Simulation summary

r2SCAN+U predicts that the random-alloy phase of ZnxMg1−xV2O4 (x = 0.25) in I41/a, #88 has an enthalpy of mixing of -0.3 meV per atom, an interaction parameter of mixing Ω_mix of -0.012 eV per shared site, a spin magnetisation per atom of 0.00 Bohr magnetons per atom, a ρ_calc of 4.45 g/cm3 and a V/V_Vegard − 1 of 0.0 %. DFT (r2SCAN) predicts that the random-alloy phase of ZrxNb1−xO2 (x = 0.75) in P21/c, #14 has an enthalpy of mixing of 17.1 meV per atom, an interaction parameter of mixing Ω_mix of 0.273 eV per shared site, a ρ_calc of 5.89 g/cm3 and a V/V_Vegard − 1 of 0.5 %. DFT (r2SCAN) gives the random-alloy phase of HfxMg1−xRh (x = 0.733) in Pm-3m, #221 (remark: The cell didn't keep the structure that is given, since it was strained by 5%, so its values are those of a distorted form) an enthalpy of mixing of -124.4 meV per atom, an interaction parameter of mixing Ω_mix of -1.272 eV per shared site, a ρ_calc of 11.96 g/cm3 and a V/V_Vegard − 1 of 1.2 %. DFT (r2SCAN) predicts that the random-alloy phase of Zr2.25Nb0.75Zn3N in Fd-3m, #227 has an enthalpy of mixing of 6.1 meV per atom, an interaction parameter of mixing Ω_mix of 0.076 eV per shared site, a spin magnetisation per atom of 0.00 Bohr magnetons per atom, a ρ_calc of 7.50 g/cm3 and a V/V_Vegard − 1 of 0.3 %. DFT (r2SCAN) gives the random-alloy phase of MnIr1−xGax (x = 0.25) in P4/mmm, #123 an enthalpy of mixing of -46.1 meV per atom, an interaction parameter of mixing Ω_mix of -0.492 eV per shared site, a spin magnetisation per atom of 0.00 Bohr magnetons per atom, a ρ_calc of 12.98 g/cm3 and a V/V_Vegard − 1 of 1.1 %. DFT (r2SCAN) predicts that the random-alloy phase of SnxPt1−xO2 (x = 0.25) in P42/mnm, #136 (remark: The cell didn't keep the structure that is given, since the atoms of one kind of site moved 0.23 Å together, so its values are those of a distorted form) has an enthalpy of mixing of -13.0 meV per atom, an interaction parameter of mixing Ω_mix of -0.208 eV per shared site, a spin magnetisation per atom of 0.00 Bohr magnetons per atom, a ρ_calc of 10.39 g/cm3 and a V/V_Vegard − 1 of -1.0 %. DFT (r2SCAN) predicts that a random alloy of Zr0.5Hf0.5Ge2 in Cmcm has an enthalpy of mixing of -0.2 meV per atom, an interaction parameter of mixing Ω_mix of -0.003 eV per shared site, a ρ_calc of 8.60 g/cm3 and a V/V_Vegard − 1 of 0.0 %. DFT (r2SCAN) predicts that the random-alloy phase of CaxSr1−xSiO3 (x = 0.125) in P-1, #2 has an enthalpy of mixing of 1.5 meV per atom, an interaction parameter of mixing Ω_mix of 0.068 eV per shared site, a ρ_calc of 3.75 g/cm3 and a V/V_Vegard − 1 of 0.0 %. r2SCAN+rVV10 gives the random-alloy phase of PbxY1−xTe (x = 0.5) in Fm-3m, #225 (remark: The cell didn't keep the structure that is given, since its atoms moved up to 2.0 Å from their sites, so its values are those of a distorted form) an enthalpy of mixing of -2.5 meV per atom, an interaction parameter of mixing Ω_mix of -0.020 eV per shared site, a ρ_calc of 6.76 g/cm3 and a V/V_Vegard − 1 of 7.9 %. DFT (r2SCAN) gives the random-alloy phase of LaCuxAl1−xO3 (x = 0.125) in R-3c, #167 an enthalpy of mixing of 11.5 meV per atom, an interaction parameter of mixing Ω_mix of 0.526 eV per shared site, a spin magnetisation per atom of 0.00 Bohr magnetons per atom, a ρ_calc of 6.60 g/cm3 and a V/V_Vegard − 1 of 0.2 %. DFT (r2SCAN) gives the random-alloy phase of Ta5Si2.25Ge0.75 in I4/mcm, #140 an enthalpy of mixing of 2.2 meV per atom, an interaction parameter of mixing Ω_mix of 0.031 eV per shared site, a ρ_calc of 13.29 g/cm3 and a V/V_Vegard − 1 of 0.0 %. r2SCAN+U predicts that the random-alloy phase of Ba5V2.5Cr2.5O14 in P-3m1, #164 (remark: The cell didn't keep the structure that is given, since the atoms of one kind of site moved 0.15 Å together, so its values are those of a distorted form) has an enthalpy of mixing of -21.0 meV per atom, an interaction parameter of mixing Ω_mix of -0.402 eV per shared site, a ρ_calc of 5.60 g/cm3 and a V/V_Vegard − 1 of 0.2 %. r2SCAN+rVV10 predicts that the random-alloy phase of (BixSb1−x)2Te3 (x = 0.7335) in R-3m, #166 has an enthalpy of mixing of 1.1 meV per atom, an interaction parameter of mixing Ω_mix of 0.014 eV per shared site, a ρ_calc of 7.27 g/cm3 and a V/V_Vegard − 1 of 0.0 %. r2SCAN+U gives a random alloy of V0.125Sn0.875O2 in Cmmm (remark: The cell didn't keep the structure that is given, since the atoms of one kind of site moved 0.13 Å together, so its values are those of a distorted form) an enthalpy of mixing of 14.0 meV per atom, an interaction parameter of mixing Ω_mix of 0.384 eV per shared site, a spin magnetisation per atom of 0.04 Bohr magnetons per atom, a ρ_calc of 6.65 g/cm3 and a V/V_Vegard − 1 of 0.4 %. DFT (r2SCAN) predicts that the random-alloy phase of HfxV1−xN (x = 0.75) in Fm-3m, #225 has an enthalpy of mixing of -29.8 meV per atom, an interaction parameter of mixing Ω_mix of -0.318 eV per shared site, a ρ_calc of 11.94 g/cm3 and a V/V_Vegard − 1 of 2.7 %. r2SCAN+rVV10 gives a random alloy of Pb0.891Mg0.109S in Fm-3m an enthalpy of mixing of 25.3 meV per atom, an interaction parameter of mixing Ω_mix of 0.521 eV per shared site, a ρ_calc of 7.17 g/cm3 and a V/V_Vegard − 1 of 1.0 %. r2SCAN+rVV10 gives the random-alloy phase of GexSr1−xTe (x = 0.257) in Fm-3m, #225 an enthalpy of mixing of 60.9 meV per atom, an interaction parameter of mixing Ω_mix of 0.638 eV per shared site, a ρ_calc of 5.00 g/cm3 and a V/V_Vegard − 1 of 3.1 %. r2SCAN+rVV10 predicts that a random alloy of CdSe0.625Te0.375 in P63mc has an enthalpy of mixing of 10.6 meV per atom, an interaction parameter of mixing Ω_mix of 0.091 eV per shared site, a ρ_calc of 5.69 g/cm3 and a V/V_Vegard − 1 of -0.2 %. DFT (r2SCAN) predicts that the random-alloy phase of (GaxGd1−x)2O3 (x = 0.9585) in C2/m, #12 has an enthalpy of mixing of 17.4 meV per atom, an interaction parameter of mixing Ω_mix of 1.092 eV per shared site, a spin magnetisation per atom of 0.12 Bohr magnetons per atom, a ρ_calc of 6.02 g/cm3 and a V/V_Vegard − 1 of 0.8 %. DFT (r2SCAN) gives the random-alloy phase of ScxMo1−xN (x = 0.938) in Fm-3m, #225 an enthalpy of mixing of -31.7 meV per atom, an interaction parameter of mixing Ω_mix of -1.082 eV per shared site, a spin magnetisation per atom of 0.00 Bohr magnetons per atom, a ρ_calc of 4.59 g/cm3 and a V/V_Vegard − 1 of -0.6 %. r2SCAN+rVV10 gives the random-alloy phase of CuxAg1−xGaTe2 (x = 0.75) in I-42d, #122 an enthalpy of mixing of 4.7 meV per atom, an interaction parameter of mixing Ω_mix of 0.100 eV per shared site, a ρ_calc of 5.99 g/cm3 and a V/V_Vegard − 1 of 0.0 %. DFT (r2SCAN) gives the random-alloy phase of YxBi1−xF3 (x = 0.25) in Pnma, #62 an enthalpy of mixing of 5.2 meV per atom, an interaction parameter of mixing Ω_mix of 0.112 eV per shared site, a ρ_calc of 7.52 g/cm3 and a V/V_Vegard − 1 of -0.5 %. r2SCAN+rVV10 gives the random-alloy phase of PbxFe1−xS (x = 0.875) in Fm-3m, #225 an enthalpy of mixing of 41.5 meV per atom, an interaction parameter of mixing Ω_mix of 0.758 eV per shared site, a spin magnetisation per atom of 0.00 Bohr magnetons per atom, a ρ_calc of 7.19 g/cm3 and a V/V_Vegard − 1 of 3.6 %. DFT (r2SCAN) predicts that the random-alloy phase of (LuxSc1−x)2Si2O7 (x = 0.1) in C2/m, #12 has an enthalpy of mixing of 1.3 meV per atom, an interaction parameter of mixing Ω_mix of 0.077 eV per shared site, a ρ_calc of 3.70 g/cm3 and a V/V_Vegard − 1 of -0.1 %.